| crystal | case | method | remark | result |
|---|---|---|---|---|
| monoclinic (P21/c) phase of ZrO2 doped with Ce at 6.25% of cation sites in a planar arrangement filling adjacent cation layers in sequence, perpendicular to the polar phase's c axis | stress-free, Zr30Ce2O64 cell | DFT-HSE06 | - | mean static permittivity (at fixed strain) 20.0; lowest principal static permittivity (at fixed strain) 17.1; middle principal static permittivity (at fixed strain) 20.7; highest principal static permittivity (at fixed strain) 22.3 |
| Mg-doped polar orthorhombic Hf0.5Zr0.5O2 (Pca2₁) with Mg on 3.12% of cation sites and charge-compensating vacancies on 1.56% of O sites | (001) film at 0% biaxial strain, one quasi-random Zr16Hf15MgO63 cell | r2SCAN+rVV10 | not checked against measurements | mean static permittivity (at fixed strain) 22.8; static permittivity normal to the film (at fixed strain) 24.5; mean optical permittivity 4.83; static permittivity along the long axis a (at fixed strain) 19.8; static permittivity along b (at fixed strain) 24.2; static permittivity along the polar axis c (at fixed strain) 24.5 |